Computed values

Within r2SCAN, VMo8 (I4/mmm) is found to have a width of the hyperbolic region of 0.00 eV and an interband ε_2 averaged over 800–2500 nm of 25. Within r2SCAN, PtCaSi (P2₁/c) is found to have a width of the hyperbolic region of 0.00 eV and an interband ε_2 averaged over 800–2500 nm of 25. Within r2SCAN, DyNi10Si2 (P4/nmm) is found to have a width of the hyperbolic region of 0.00 eV and an interband ε_2 averaged over 800–2500 nm of 50. SnIr₂BaSb (P2₁/m) was studied in r2SCAN, where its width of the hyperbolic region equals 0.00 eV and its interband ε_2 averaged over 800–2500 nm equals 36. Within r2SCAN, AlAgBa (P2₁/c) is found to have a width of the hyperbolic region of 0.00 eV and an interband ε_2 averaged over 800–2500 nm of 35. InCu₁₀Ca (Pmmm) was studied in r2SCAN, where its width of the hyperbolic region equals 0.00 eV and its interband ε_2 averaged over 800–2500 nm equals 42. Within r2SCAN, CuPdMg₂ (P4/mmm) is found to have a width of the hyperbolic region of 0.00 eV and an interband ε_2 averaged over 800–2500 nm of 21. Within r2SCAN, PtSc₂Si₂ (Immm) is found to have a width of the hyperbolic region of 0.00 eV and an interband ε_2 averaged over 800–2500 nm of 25. Zn₂Rh₂Mg (C2/m) was studied in r2SCAN, where its width of the hyperbolic region equals 0.00 eV and its interband ε_2 averaged over 800–2500 nm equals 40. Rh6PdPt (P4/mmm) was studied in r2SCAN, where its width of the hyperbolic region equals 0.00 eV and its interband ε_2 averaged over 800–2500 nm equals 69. Within r2SCAN, Al₅Ag₅SrBa (Amm2) is found to have a width of the hyperbolic region of 0.00 eV and an interband ε_2 averaged over 800–2500 nm of 35. Within r2SCAN, Li2MgSbS4 (Imma) is found to have a width of the hyperbolic region of 0.00 eV and an interband ε_2 averaged over 800–2500 nm of 0.52. Al₄Pt₂Ni₃ (C2/m) was studied in r2SCAN, where its width of the hyperbolic region equals 0.00 eV and its interband ε_2 averaged over 800–2500 nm equals 30. LaAu2Zn (Cmcm) was studied in r2SCAN, where its width of the hyperbolic region equals 0.00 eV and its interband ε_2 averaged over 800–2500 nm equals 45. Within r2SCAN, GaZnPtIr (Pmmm) is found to have a width of the hyperbolic region of 0.00 eV and an interband ε_2 averaged over 800–2500 nm of 23. Within r2SCAN, YSc4Pt5 (P4/mmm) is found to have a width of the hyperbolic region of 0.00 eV and an interband ε_2 averaged over 800–2500 nm of 29. Within r2SCAN, Al₂AuRu (Cmmm) is found to have a width of the hyperbolic region of 0.00 eV and an interband ε_2 averaged over 800–2500 nm of 21. Pt₆RuTa₂ (C2/m) was studied in r2SCAN, where its width of the hyperbolic region equals 0.00 eV and its interband ε_2 averaged over 800–2500 nm equals 51. Within r2SCAN, PdRhLaP₂ (P4/nmm) is found to have a width of the hyperbolic region of 0.00 eV and an interband ε_2 averaged over 800–2500 nm of 25. Within r2SCAN, LaMgCu10 (Pmmm) is found to have a width of the hyperbolic region of 0.00 eV and an interband ε_2 averaged over 800–2500 nm of 54. In₉Au₂La₃ (Immm) was studied in r2SCAN, where its width of the hyperbolic region equals 0.00 eV and its interband ε_2 averaged over 800–2500 nm equals 41. Ag₂Pd₅Ti (I4/mmm) was studied in r2SCAN, where its width of the hyperbolic region equals 0.00 eV and its interband ε_2 averaged over 800–2500 nm equals 49. AlNi₃Ge (P-1) was studied in r2SCAN, where its width of the hyperbolic region equals 0.00 eV and its interband ε_2 averaged over 800–2500 nm equals 42. Within r2SCAN, PdTe (R3m) is found to have a width of the hyperbolic region of 0.00 eV and an interband ε_2 averaged over 800–2500 nm of 35. Ta2Se (P4/nmm) was studied in r2SCAN+rVV10, where its width of the hyperbolic region equals 0.00 eV and its interband ε_2 averaged over 800–2500 nm equals 37. Within r2SCAN, Sn₄Zn₃RhBa₂ (P-4m2) is found to have a width of the hyperbolic region of 0.00 eV and an interband ε_2 averaged over 800–2500 nm of 33. Fe6Ge2N (P4/mmm) was studied in r2SCAN, where its width of the hyperbolic region equals 0.00 eV and its interband ε_2 averaged over 800–2500 nm equals 41. SnGa₄Cu₃La₂ (P-4m2) was studied in r2SCAN, where its width of the hyperbolic region equals 0.00 eV and its interband ε_2 averaged over 800–2500 nm equals 28. Within r2SCAN+rVV10, CuAgAs₂Se₄ (Fmm2) is found to have a width of the hyperbolic region of 0.00 eV and an interband ε_2 averaged over 800–2500 nm of 59. Within r2SCAN, Sr₂Pd₄Ge₃Bi (P-4m2) is found to have a width of the hyperbolic region of 0.00 eV and an interband ε_2 averaged over 800–2500 nm of 36. Ni₂Zr₃Sc₂ (C2/m) was studied in r2SCAN, where its width of the hyperbolic region equals 0.00 eV and its interband ε_2 averaged over 800–2500 nm equals 41. BaZnIn3 (I-4m2) was studied in r2SCAN, where its width of the hyperbolic region equals 0.00 eV and its interband ε_2 averaged over 800–2500 nm equals 21.